First-principles data

Compound	Space group	Method	Near-Fermi-level density of states (DOS, window half-width ≈ 0.2 eV) [states/eV per atom]
hexagonal Pd5La	P6/mmm	DFT-r2SCAN	0.800